Calculated properties

Y6AlGaSe4 (yttrium aluminum gallium selenide) in C2/m was studied in r²SCAN, where its volumetric mass density equals 5.258 g/cm^3, its average nearest-neighbor distance equals 2.901 angstrom, its a equals 7.083 angstrom, its lattice constant b equals 12.76 angstrom, its unit cell dimension c equals 7.091 angstrom and its conventional-cell β equals 111.2 deg. SiSSe in Ima2 (ε_biax = +2% in the (010) plane) was studied in PET-OMAD-S+D3(BJ) (machine-learned potential) (remark: doubtful: it relaxed to a cell whose proportions differ from the given one's by over 8%), where its volume per atom equals 24 Å³ per atom.